DFT results

InPt₂MgBa (space group F222, orthorhombic)
functional: HISS+SOC
DOS within ~0.4 eV of E_F: 0.403 states/eV per atom

Al₄Mn (space group Im3̄m, cubic), same cell size and shape as MnGa₄
functional: DFT (PBEsol)
DOS within ~0.4 eV of E_F: 0.561 states/eV per atom
highest Γ-point phonon frequency of the simulation cell: 463.6 cm-1
highest spin magnetic moment among all atomic sites: 0.770 μB

Ni₂CoMnTe₈ (space group C2/m, monoclinic)
functional: r2SCAN+rVV10
remark: not the ground state
DOS within ~0.4 eV of E_F: 0.441 states/eV per atom
spin polarization near the Fermi level: 12.35 %
highest Γ-point phonon frequency of the simulation cell: 243.5 cm-1
highest spin magnetic moment among all atomic sites: 3.546 μB
E_mix (ref. CoNiTe₄ and MnNiTe₄, both P2/m): 9.070 meV atom⁻¹

GeSe₂ (germanium diselenide) (space group Pbcn, orthorhombic)
functional: r2SCAN meta-GGA
DOS within ~0.4 eV of E_F: 0.113 states/eV per atom
highest Γ-point phonon frequency of the simulation cell: 245.0 cm-1

Ca6MgCd3InGa (space group I4mm)
functional: N12
DOS within ~0.4 eV of E_F: 0.617 states/eV per atom

Ti₃ZrN₂ (space group Imma, orthorhombic), external pressure of 8 GPa
functional: AM05
DOS within ~0.4 eV of E_F: 0.512 states/eV per atom

Bi₃Au₆Te₂Se (space group Cm, monoclinic), same cell size and shape as Au₆Sb₃Te₂Se
functional: r2SCAN meta-GGA
DOS within ~0.4 eV of E_F: 0.359 states/eV per atom

LaY3Sc4Sb4 (space group I4mm)
functional: rSCAN
DOS within ~0.4 eV of E_F: 0.835 states/eV per atom